Computed values

| Formula | Symmetry | System | Method | Remark | Result |
|---|---|---|---|---|---|
| ordered WSe0.5Te1.5 | No. 164 | under 1 GPa | HSE06@PBE | doubtful: the step to a band edge, which was taken from another method's bands, may not hold here | calculated band gap 0.9 eV |
| AlGaIn2O6 | No. 146 | - | r²SCAN | - | volume 11 Å³ per atom |
| wurtzite SiGe | P63mc | - | GGA-PBEsol | - | longitudinal speed of sound in a polycrystal 6.331 km/s; transverse speed of sound in a polycrystal 3.783 km/s; elastic Debye temperature 448.7 K |
| ordered W0.5Mo0.5Te2 | - | two-dimensional (2D) nanosheet, biaxially strained in plane by +2.4% | GGA-PBEsol | - | lowest optical phonon at the zone centre (negative if imaginary) 69.82 cm⁻¹ |
| YAl3O6 | R3 | +2.4% uniaxial strain along [0001] | r²SCAN | doubtful | hole mass (harmonic mean over directions) 2.123 m_e |
| AgCoZn2 | No. 123 | - | PW91 | - | calculated band gap 0.0 eV |
| PbCdS2 | P4/mmm | - | GGA-PBE | - | elastic constant C33 119.5 GPa; elastic constant C44 22.15 GPa; Poisson's ratio (Hill average) 0.281; longitudinal speed of sound in a polycrystal 3.848 km/s; transverse speed of sound in a polycrystal 2.123 km/s; elastic Debye temperature 243.2 K |
| Li2O6PTa | No. 148 | - | LDA | - | hole mass (harmonic mean over directions) 3.382 m_e |